DFT results

| Crystal | Functional | Remark | 0 K thermochemical threshold energy [eV] |
|---|---|---|---|
| gas-phase ion-pair formation e⁻ + AlCl(NEtMe) → AlCl⁻ + NEtMe⁺ (rearranged) + e⁻ | CCSD(T)//ωB97X-D3(BJ) | not checked against measurements | 6.97 |
| FeCl₂ + O⁺ + 2e⁻ channel in the electron ionization of gas-phase FeOCl₂ | B2GP-PLYP-D3(BJ)//ωB97X-D3(BJ) | not checked against measurements; the double hybrid and the other functionals disagree; spin-contaminated | 14.95 |